{"compound": "La2Zn5Al3", "space_group": "P-4m2", "system": "neutral Al vacancy (5-fold site), 30-atom cell, from the pure elements", "method": "r²SCAN+SOC", "remark": "doubtful: it includes the strain energy of another functional's geometry", "formation energy [eV]": 1.40}
{"compound": "Y4AlSiNO8", "space_group": "P21/c", "system": "substitutional S on the N site (S_N), 1 out of 4", "method": "HSE06", "lattice parameter a [Å]": 7.681, "b [Å]": 10.43, "c lattice constant [Å]": 10.82, "doped-site bond distance d_avg, averaged over the 2 nearest neighbours [Å]": 2.235, "ΔV_atom/V_atom [%]": 1.545}
{"compound": "HfGa2(100) slab", "space_group": "Cmmm", "system": "d_slab = 5.9 Å", "method": "r2SCAN", "workfunction [eV]": 4.14}
{"compound": "Mn7VB8", "space_group": "P-1", "system": "pair in the middle configuration", "method": "r2SCAN", "density of states within about 0.4 eV of the Fermi energy [states/eV per atom]": 0.412, "spin polarization P close to the Fermi level [%]": 17.65, "net magnetic moment of the simulation cell (spin only) [μ_B]": 29.8, "maximum local spin moment [μ_B]": 2.331, "E(pair) − E(isolated defects) [eV]": 0.011}
{"compound": "Mg5PdAl", "space_group": "P4/mmm", "system": "substitutional Sn on the Mg site (Sn_Mg) (14-fold site), 1 out of 20", "method": "r2SCAN", "substitution energy [eV]": 0.20}
{"compound": "gallium diiodide (GaI2)", "space_group": "C2/m", "system": "neutral interstitial Cu atom (Cu_i), supercell of 24 atoms", "method": "rVV10", "largest displacement of a host atom [Å]": 1.020}
{"compound": "Bi2Sb2Se3Te3", "system": "atomically thin sheet", "method": "optB86b-vdW", "electron affinity [eV]": 5.08}
{"compound": "Ti2Sn", "space_group": "I4/mmm", "system": "(001) surface, 13.5 Å film", "method": "LDA", "surface energy per unit area [J m⁻²]": 2.99}